a Ge dangling bond (backed by three Ge) near the interface of nitrided GeO2 on Ge(001), 0.9 Å into the Ge from interface 2 | HISS (remark: one site in one model; shallow levels aren't counted) | stable charge with the Fermi level at the VBM of Ge: 0.00 e | stable charge with the Fermi level at the CBM of Ge: -1 e